First-principles data

V$_2$NbRbO$_8$ (Pnma) | r2SCAN+rVV10 | incompressibility 36 GPa
AgNa$_6$Cl$_8$ (Fm$\bar{3}$m) | r2SCAN | formation energy per atom -1.8 eV per atom
CdBa$_2$As$_2$ (Ibam) | r2SCAN+rVV10 | formation energy per atom -1.1 eV per atom
Er$_2$NiSb$_2$ (R3m, no. 160) | r2SCAN | formation energy per atom -1.1 eV per atom
Cr$_2$Hf (P6$_3$/mmc) | r2SCAN | formation energy per atom 0.1 eV per atom
Pd$_2$Lu$_5$Sb (I4/mcm) | r2SCAN | net spin moment 0.0 μB per atom
CaPtC$_2$N$_2$ (Cmcm) | r2SCAN | formation energy per atom -0.5 eV per atom
SnPtSb$_2$ (Immm) | PBE | ρ 8.57 g/cc | energy above the lowest-energy combination of other phases 37 meV atom⁻¹ | cohesive energy 3.84 eV per atom | DOS at E$_F$ 0.398 per eV per atom
CoLa$_2$Sr$_2$N$_4$ (I4/mmm) | r2SCAN | net spin moment 0.0 μB per atom
Ba$_5$Sb$_3$As (P6$_3$/mcm) | r2SCAN | computed E$_g$ 0.0 eV
Tl$_2$P$_2$S$_6$ (Immm) | r2SCAN, on the structure from r2SCANh | optical relative permittivity at the r²SCAN level 5.29
PdRb$_2$I$_2$Br$_4$ (I4/mmm) | HSE06 | computed smallest direct gap 1.31 eV